Simulation summary

compound  symmetry  case  theory  remark  result
Ga in place of Al at the 180° domain wall on (21-30) in wurtzite AlN  -  an IDB* with a kink every 2½ cells, whose step moves those kinks, charge 0, one defect per 123 Å² of wall  r²SCAN on r²SCAN+rVV10 geometries  not checked against measurements  easier-direction activation barrier for a domain-wall step across the defect 1.508 eV; energy barrier for the DW to step through the point defect, hard direction of motion 1.508 eV; overall DW propagation barrier across the defect site (easier direction) 1.641 eV; overall energy barrier for the domain wall to pass the defect, harder direction 1.641 eV; clean-wall barrier for an equal wall area 1.519 eV
ZnInGaO4  R3m  Ca on In's site, in the growth that favours it most, with chemical potentials relative to the elements of -5.47 eV for Ca and -2.98 eV for In  r²SCAN with HSE06 band edges + a polaron self-interaction correction  not checked against measurements  ΔEf(q = 0) with the Fermi energy at the VBM 2.04 eV
amorphous HfO2  -  one Ar atom  PBE0-D3(BJ) on r²SCAN+rVV10 geometries  not checked against measurements; a learned potential made the glass  median over 5 cells of the minimum solution energy (relative to the free gas, negative if bound) 1.65 eV
gas-phase formation of the bare Y⁺ ion via e⁻ + Y(OH) → Y⁺ + OH + 2e⁻  -  -  ωB97M-V//ωB97X-D3(BJ)  not checked against measurements; a ground state's spin is unsure; spin-contaminated  thermochemical reaction threshold ΔE(0 K) 11.75 eV
Lu/Nb co-substituted Pca2₁ Hf0.5Zr0.5O2 (Lu on 12.5% of cation sites, Nb on 12.5% of cation sites)  -  stress-free, one quasi-random Hf12Zr12Lu4Nb4O64 cell, uniform polarization reversal with oxygen crossing the cation planes, through Pbcm  PBEsol  the same calculation in r2SCAN+rVV10 missed its lab check; real films switch at far lower fields  ideal coercive field from the steepest point of the switching energy profile, forward 16.1 MV/cm; intrinsic Ec from the steepest slope of the path (backward) 16.6 MV/cm
AlN(10-10) slab with each top Al terminated by a single NH2 and each top N by a single H  -  surface N atom (bonded to 2 H and Al; accepting 2 H bonds from N, donating an H bond to N; level with the surface's top heavy atom; one of 6 alike)  PBEsol ΔSCF on r²SCAN+rVV10 geometries  its lab check passed, but had no case like this  vacuum-referenced N 1s core-level binding energy calibrated against one experimental peak 401.86 eV; N 1s BE shift from the substrate signal 0.92 eV
Rh(111) under a methylated silica monolayer that faces it with 2 metal-bound oxygens and 2 hydroxyl groups per Si8O12 cell  -  a model of a low-k dielectric  RPBE+D4  not checked against measurements; an idealized interface; its dispersion energy is unsure  energy gained as the hydroxylated monolayer bonds to the metal and releases H2 (positive if favorable) 0.572 J/m²
gaseous HfCpF3⁺  -  doublet, cation of: (cyclopentadienyl)trifluorohafnium  ωB97X-D3(BJ)  -  minimum Hf–C distance between central atom and ligand 2.583 Å; maximum Hf–C distance (central atom to ligand) 2.641 Å; distance between the central Hf atom and a coordinating F atom 1.883 Å; ∠(Cp–Hf–F)_min 106 deg; ∠(Cp–Hf–F)_max 113 deg; smallest fluorine–hafnium–fluorine angle 108 deg
splitting of adsorbed O2 into 2 adsorbed oxygen atoms on the ruthenium (0001) surface carrying 1.3 cyclopentadienyl groups per square nanometer  -  1.59 nm² cell  RPBE//rev-vdW-DF2  not checked against measurements; an adsorbed state may be short-lived; it may split as it lands  reaction energy at infinite separation of the adsorbed species -3.44 eV
clean Mo(110)  -  surface Mo atom (bonded to 10 Mo, and to Cl and Si of the adsorbate; 0.1 Å above the adsorbate-free surface's top heavy atom) beside intact adsorbed SiH2Cl2, coverage 0.89 per nm²  r²SCAN+rVV10  at best metastable, as a reacted form is lower  shortest Mo–Mo bond length 2.69 Å; longest Mo–Mo bond 3.19 Å; Mo(surface)-Cl(adsorbate) bond distance 2.59 Å; Mo(surface)-Si(adsorbate) bond distance 2.86 Å
antiparallel PtSe2/ZrS2 heterobilayer (PtSe2 on top) sliding from AbC AcB to AbC BaC stacking  -  sites lettered from the bottom, anions in capitals, strained to a common lattice  rev-vdW-DF2  not checked against measurements; sensitive to the choice of valence shells  interlayer binding energy (in AbC AcB stacking) 19.13 meV/Å²; sliding barrier (out of AbC AcB stacking) 23.16 meV per unit cell; sliding barrier per area (out of AbC AcB stacking) 1.968 meV/Å²; sliding barrier (out of AbC BaC stacking) 6.53 meV per unit cell; peak interlayer shear stress (out of AbC AcB stacking) 385 MPa
the reaction SiHCH3* → CH3* + SiH* on Ni/Si-terminated NiSi(111)  -  -  rev-vdW-DF2  this method missed its lab check  reaction barrier measured from the adsorbed reactant 0.93 eV
S-covered NiAl(110) at a coverage of 4.3 S atoms/nm², starting from the clean surface  -  0.92 nm² cell  r²SCAN+rVV10  from a provisional projection  ⟨ICOHP⟩ of intact Ni–Al back bonds, before modification, surface Ni sites taking up 1 added S -1.56 eV; mean ICOHP of remaining nickel–aluminum back bonds after the modification at surface Ni attached to 1 added S -1.39 eV
gas-phase reaction Sc(hfac)3 + H2O → Sc(OH)(hfac)2 + Hhfac  -  hfac: hexafluoroacetylacetonato  ωB97M-V//PBE0-D3(BJ)  not checked against measurements  molar enthalpy of reaction, Δ_rH_m, at 298 K 98.7 kJ/mol; G(products) − G(reactants) at 298 K and 1 bar 80 kJ/mol; G(products) − G(reactants) at 500 K and 1 bar 64 kJ/mol; G(products) − G(reactants) at 700 K and 1 bar 49 kJ/mol
non-crystalline In–Ga–Zn oxide with [In]:[Ga]:[Zn] = 2:1:1  -  O atom (bonded to 2 In and 2 Zn; 3.90 Å from the defect) at an O vacancy holding two H (charge 0; as two H on metals; the missing O was bonded to 1 In, 1 Ga and 1 Zn; nearest metals Zn at 1.5 Å, Ga at 2.0 Å, In at 2.2 Å, Ga at 2.8 Å and Zn at 3.7 Å)  HSE06 on r²SCAN geometries  such values missed their lab check; a learned potential made the glass; the sign means little, as η is near 1  C_Q(¹⁷O) 1.88 MHz
the reaction Al(CH3CH(CH3)O)Cl2* → AlCl2* + CH3CH(CH3)O* on Al-terminated γ-TiAl(110)  -  -  optB88-vdW//rev-vdW-DF2  this method puts whole depositions too far uphill  reaction energy at infinite separation of the adsorbed species 0.47 eV
gas-phase dissociation WCp2 → WCp + Cp  -  -  B2GP-PLYP-D3(BJ)//ωB97X-D3(BJ)  not checked against measurements; a ground state's spin is unsure; a structure keeps a stray imaginary mode  BDE at 0 K 6.11 eV
gaseous IrCp(C2Me2)(CO)  -  name: (2-butyne)(carbonyl)(cyclopentadienyl)iridium  ωB97X-D3(BJ)  -  minimum Ir–C distance between central atom and ligand 1.827 Å; maximum Ir–C distance (central atom to ligand) 2.298 Å; C-Ir-C2Me2 angle 91 degrees; carbon–iridium–cyclopentadienyl angle 137 deg; C2Me2-Ir-Cp angle 132 degrees
the reaction SiClI2* → SiI2* + Cl* on Si-terminated C49-TiSi2(021) (axes a < c < b)  -  -  harmonic transition-state theory on r²SCAN+rVV10//rev-vdW-DF2  the same calculation in rev-vdW-DF2 missed its lab check on barriers; the surface itself rearranges; an adsorbate has partly split; the barrier may be far too high, as the path may not begin at the reactant's lowest pose  log10 of the rate constant of the forward reaction in s⁻¹ at 200 °C 5.2; log10 of the rate constant of the forward reaction in s⁻¹ at 300 °C 6.5; log10 of the rate constant of the forward reaction in s⁻¹ at 400 °C 7.4
SiH3CH3* dissociation to CH3* + SiH3* over the Ru/Si-terminated CsCl-type RuSi(110) slab  -  -  harmonic transition-state theory on rev-vdW-DF2  this method missed its lab check on barriers; it probably has a faster way to split  log10 of the rate constant of the forward reaction in s⁻¹ at 200 °C -1.9; log10 of the rate constant of the forward reaction in s⁻¹ at 300 °C 0.6; log10 of the rate constant of the forward reaction in s⁻¹ at 400 °C 2.4; log10(k_rev/s⁻¹) at 300 °C, per site at unit coverages 6.1; base-10 logarithm of the reactive sticking coefficient at 300 °C -1.5
vapor-phase elimination of atomic Br from PtBr(CO)2 to give Pt(CO)2  -  -  PBE0-D3(BJ)//ωB97X-D3(BJ)  not checked against measurements  BDE at 0 K 1.73 eV
wurtzite AlN doped with 16.7% Sc on the cation sites  -  (0001) film at +1% biaxial strain, one quasi-random Al40Sc8N48 cell  r²SCAN+rVV10  -  effective coordination number (ECN) of Al 4.0; mean bond distance of Al to its bonded neighbours 1.906 Å; effective coordination number (ECN) of Sc 4.0; mean bond distance of Sc to its bonded neighbours 2.074 Å; effective coordination number (ECN) of N 3.9; mean bond distance of N to its bonded neighbours 1.924 Å
amorphous SiO2 with a surface OH density of 4.1 nm⁻²  -  C atom (in C4H10OSi; bonded to 3 H and O) of the adsorbed product of the step O-H* + O-Si(nPr)(OMe)2* → (O)2Si(nPr)(OMe)* + MeOH (earlier: Si(nPr)(OMe)3 binds at O-H and loses OMe as MeOH), coverage 0.69 per nm²  HSE06 ΔSCF on r²SCAN+rVV10 geometries  not checked against measurements; one small patch, and a learned potential made the glass; the surface is metastable, as it has a lower form; the product may have lower forms  core-level C 1s binding-energy shift (relative to C bonded to 3 H and O in gaseous Si(nPr)(OMe)3) 0.20 eV
monoclinic gallium oxide  -  Li replacing Ga, in its lowest form at each charge  DD-r²SCAN  not checked against measurements  defect relaxation volume for q = 0 2.6 Å3